Calculated properties

According to HSE06, the Ba2ZnNAs (010) surface (P21/m) (8.3 Å film) has a CBM depth below vacuum of 1.9 eV.
According to vdW-DF, the Sr2ScBiO6 (11-20) surface (R-3) (5.8 Å film) has a CBM depth below vacuum of 3.6 eV.
At the r²SCAN level, the (100) surface of CsTlCu2Cl4 (I222) (7.4 Å film) shows a CBM depth below vacuum of 2.4 eV.
According to r²SCAN, the In2Ga3As3Sb2 (010) surface (Cm) (4.2 Å film) has a CBM depth below vacuum of 3.7 eV.
According to HSEsol, a 2D sheet of SrGe2As2 (R-3m) (3 layers) has a CBM depth below vacuum of 3.8 eV.
According to rVV10, a 2D sheet of NaSnBr3 (sodium tin bromide) (Cmc21) (1 layer) has a CBM depth below vacuum of 4.3 eV.
According to PBEsol+D3(BJ), a 2D sheet of γ′-gallium selenide (2 layers) has a CBM depth below vacuum of 4.0 eV. In the lab, GaSe (phase not stated) shows an electron affinity of 3.35 eV.
According to MGGAC, the MgSnP (0001) surface (R-3m) (9.1 Å film) has a CBM depth below vacuum of 2.7 eV.